We ran PBE on orthorhombic La4FeCuO8 (space group Cmmm) (+1.6% (010) biaxial strain) (remark: doubtful) and found that its density of states within about 0.4 eV of the Fermi level is 0.068 states/eV per atom and its spin polarisation near the Fermi level is 40.01 %.
When InB5N3P3 (space group P3m1) is calculated with LDA, the density of states within about 0.4 eV of the Fermi level is 0.096 states/eV per atom.
We ran SCAN on V4GaO8 (space group F-43m) and found that its density of states within about 0.4 eV of the Fermi level is 0.587 states/eV per atom.
When rhombohedral PdNi3 (space group R-3m) (nonmagnetic calculation) is calculated with PBE (remark: doubtful), the density of states within about 0.4 eV of the Fermi level is 2.096 states/eV per atom.
We ran PBE on hexagonal MoHf2C3 (space group P63mc) and found that its density of states within about 0.4 eV of the Fermi level is 0.656 states/eV per atom.
We ran r2SCAN on orthorhombic YMn2GeC (space group Cmcm) (nonmagnetic calculation) and found that its density of states within about 0.4 eV of the Fermi level is 0.910 states/eV per atom.
We ran r2SCAN on orthorhombic ordered Hf0.5Ti1.5N (space group Pmn21) (+1.2% (001) biaxial strain) and found that its density of states within about 0.4 eV of the Fermi level is 0.478 states/eV per atom, its energy relative to the unstrained cell is 3.784 meV/atom and its mean in-plane stress, positive in tension is 3.909 GPa.
We ran PBE on monoclinic WSeTe (space group Pm) (+1% (001) biaxial strain) and found that its density of states within about 0.4 eV of the Fermi level is 0.309 states/eV per atom.
We ran r2SCAN on orthorhombic SrMg2 (space group Cmcm) and found that its density of states within about 0.4 eV of the Fermi level is 0.623 states/eV per atom.
When trigonal Ga3B3N5Sb (space group P3m1) is calculated with r2SCAN+rVV10, the density of states within about 0.4 eV of the Fermi level is 0.065 states/eV per atom.
When trigonal TiW2MoS8 (space group P3m1) is calculated with optB88-vdW, the density of states within about 0.4 eV of the Fermi level is 0.137 states/eV per atom.
When Ruddlesden–Popper Sr3Ru2O7 (space group I4/mmm) (-3.6% [001] uniaxial strain) is calculated with PBEsol, the density of states within about 0.4 eV of the Fermi level is 0.428 states/eV per atom, the spin polarisation near the Fermi level is -13.40 %, the largest spin moment on one atom is 1.248 μB, the energy relative to the unstrained cell is 11.35 meV/atom and the uniaxial stress, positive in tension is -8.979 GPa.